When orthorhombic B₄CaO₇(010) surface (space group Pmn2₁, orthorhombic) (outermost layer 2 O, subsurface CaB₂) is calculated with DFT-r2SCAN, the surface energy is 0.93 J/m2.
When tetragonal CuP₂Y(100) surface (space group P4/nmm, tetragonal) (outermost layer CuP2Y, subsurface CuP2Y) is calculated with DFT-r2SCAN, the surface energy is 1.42 J/m2.
When 6H-perovskite Ba₃Ir₂LaO₉(001) surface (outermost layer half a layer of BaO, subsurface O) is calculated with DFT-r2SCAN, the surface energy is 1.00 J/m2.
We ran r2SCAN+rVV10 on monoclinic MnTe₅Zn₄(010) surface (space group Cm, monoclinic) (outermost layer MnTe5Zn4, subsurface MnTe5Zn4) and found that its surface energy is 0.46 J/m2.
We ran DFT-r2SCAN on the (021) surface of WRu6Al5 (space group Cmmm) (ending in half a plane of Al over Ru, Al, Ru, Al, Ru and W) and found that its surface energy is 3.01 J/m2.
We ran DFT-r2SCAN on the (01-12) surface of ZnGeF6 (space group R-3) (ending in F over 2 F) and found that its surface energy is 0.41 J/m2.
When orthorhombic ClKO₃(010) surface (space group Pnma, orthorhombic) (outermost layer O, subsurface KClO) is calculated with DFT-r2SCAN, the surface energy is 0.24 J/m2.
When monoclinic C₃Cr₂Hf₂(100) surface (space group C2/m, monoclinic) (outermost layer half a layer of C, subsurface Hf) is calculated with DFT-r2SCAN, the surface energy is 3.02 J/m2.